Simulation summary

Q: What does DFT (r2SCAN) give for monoclinic Mn<sub>3</sub>Rh<sub>2</sub>Se<sub>8</sub> (C2/m, No. 12)?
A: The bulk modulus is 44 GPa.

Q: What does r2SCAN+U+rVV10 give for CsYVCl6 (P312)?
A: The nearest neighbours (V–Cl) is 2.51 Å, the nearest neighbours (Y–Cl) is 2.64 Å and the nearest neighbours (Cs–Cl) is 3.42 Å.

Q: What does DFT (r2SCAN) give for CuMn4InSe8 (F-43m)?
A: The plasma frequency is 2.33 eV, the rms Fermi velocity is 3.46 ×10⁵ m/s, the resistivity times mean free path is 33.2 ×10⁻¹⁶ Ω m² and the spin polarisation of current is 99 %.

Task: estimate the DFT (r2SCAN) result for cubic NaRa<sub>4</sub>Bi<sub>3</sub>O<sub>12</sub> (Im-3m, No. 229).
Answer: field gradient Vzz (Na) 0.00 ×10²¹ V/m², field gradient Vzz (Ra) -0.63 ×10²¹ V/m², field gradient's asymmetry (Ra) 0.00, field gradient Vzz (Bi) -57.2 ×10²¹ V/m², field gradient's asymmetry (Bi) 0.00 and quadrupole coupling size (Bi) 584 MHz

Q: What does DFT (r2SCAN) give for Ag7In2Sn2 (C2/m)?
A: The states at the Fermi level per eV per atom of its element (Ag 4d) is 0.052, the states at the Fermi level per eV per atom of its element (In 5s) is 0.12, the states at the Fermi level per eV per atom of its element (In 5p) is 0.47, the states at the Fermi level per eV per atom of its element (Sn 5s) is 0.080 and the states at the Fermi level per eV per atom of its element (Sn 5p) is 0.51.

Task: estimate the DFT (r2SCAN) result for tetragonal Ni<sub>4</sub>RhZn<sub>5</sub> (P4/mmm, No. 123).
Answer: mean Bader charge (Ni) -0.22 e, mean Bader charge (Rh) -0.52 e and mean Bader charge (Zn) 0.28 e

Task: estimate the DFT (r2SCAN) result for monoclinic YP<sub>2</sub> (P2<sub>1</sub>/c, No. 14).
Answer: colour CIELAB (L*) 70, colour CIELAB (a*) 2, colour CIELAB (b*) -1 and colour CIELAB (C*) 3

Q: What does DFT (r2SCAN) give for tetragonal ordered TiNiCuGa<sub>0.5</sub>Al<sub>0.5</sub> (P-4m2, No. 115)?
A: The unscreened plasma energy of free electrons is 3.22 eV, the lowest plasmon is 15.76 eV, the sunlight absorbed by an opaque piece is 48 %, the daylight through a 10 nm film is 29 %, the width of hyperbolic range is 0.00 eV and the mean interband ε2 from 800 to 2500 nm is 34.

Q: What does DFT (r2SCAN) give for orthorhombic HfCo<sub>6</sub>Al<sub>5</sub> (Cmmm, No. 65)?
A: The plasma frequency is 3.84 eV, the rms Fermi velocity is 5.31 ×10⁵ m/s, the resistivity times mean free path is 18.1 ×10⁻¹⁶ Ω m², the lowest plasma frequency is 2.35 eV, the highest plasma frequency is 4.54 eV and the resistivity times mean free path along best axis is 12.9 ×10⁻¹⁶ Ω m².

Q: What does r2SCAN+U+rVV10 give for triclinic CuW<sub>2</sub>Cl<sub>10</sub> (P-1, No. 2)?
A: The energy of formation is -0.93 eV/atom.

Task: estimate the r2SCAN+rVV10 result for monoclinic Rb<sub>2</sub>BeCl<sub>4</sub> (P2<sub>1</sub>/m, No. 11).
Answer: mean Bader charge (Rb) 0.87 e, mean Bader charge (Be) 1.72 e and mean Bader charge (Cl) -0.87 e

Q: What does DFT (r2SCAN) give for tetragonal Zr<sub>2</sub>Nb<sub>2</sub>Pt (I4/mmm, No. 139)?
A: The absorption of a small sphere in water (400 to 700 nm) is 13 μm²/μm³ and the absorption of a small sphere in water (700 to 1350 nm) is 3.8 μm²/μm³.

Task: estimate the DFT (r2SCAN) result for monoclinic BiAuOSe (P2<sub>1</sub>, No. 4).
Answer: hole mass (at 28° from [10−1]) 0.98 m_e, hole mass (along b) 1.2 m_e and hole mass (at 6° from [101]) 3.1 m_e

Q: What does r2SCAN+rVV10 give for monoclinic Hg<sub>4</sub>SiSe<sub>6</sub> (Cc, No. 9)?
A: The electron mass (at 11° from [10−1]) is 0.070 m_e and the electron mass (across that direction) is 0.11 m_e.

Task: estimate the DFT (r2SCAN) result for Ni2AuSn (Pmmn).
Answer: plasma frequency 6.01 eV, rms Fermi velocity 6.25 ×10⁵ m/s, resistivity times mean free path 8.80 ×10⁻¹⁶ Ω m², lowest plasma frequency 5.63 eV, highest plasma frequency 6.33 eV and resistivity times mean free path along best axis 8.06 ×10⁻¹⁶ Ω m²

Task: estimate the DFT (r2SCAN) result for Ni5Zn2Sb (I4/mmm).
Answer: mean Bader charge (Ni) -0.15 e, mean Bader charge (Zn) 0.23 e and mean Bader charge (Sb) 0.31 e